DFT results

| compound | functional | remark | result |
|---|---|---|---|
| SiH3Br(ads) → SiH2Br(ads) + H(ads) on the Mo(110) surface | harmonic transition-state theory on rev-vdW-DF2 | this method missed its lab check on barriers; it probably has a faster way to split; no saddle was found on the path | log10(kf/s⁻¹) at 200 °C 13.0; log10(kf/s⁻¹) at 300 °C 13.1; log10(kf/s⁻¹) at 400 °C 13.1; log10 of the backward rate constant in site⁻¹ s⁻¹ at 300 °C and unit coverages 9.6; log₁₀ of the surface reaction probability per collision from the gas phase at 300 °C 0.0 |
| RuO(OH)* + H* → RuO* + H2O* step on the (10-11) surface of Ru | harmonic transition-state theory on optB88-vdW//rev-vdW-DF2 | the same calculation in rev-vdW-DF2 missed its lab check on barriers; the saddle is only one stage's, and another may be higher; DFT didn't follow the whole path | base-10 logarithm of the per-site forward rate constant in s⁻¹ at 200 °C and unit coverages 1.3; base-10 logarithm of the per-site forward rate constant in s⁻¹ at 300 °C and unit coverages 3.5; base-10 logarithm of the per-site forward rate constant in s⁻¹ at 400 °C and unit coverages 5.1; log10 of the backward rate constant in site⁻¹ s⁻¹ at 300 °C and unit coverages 11.2 |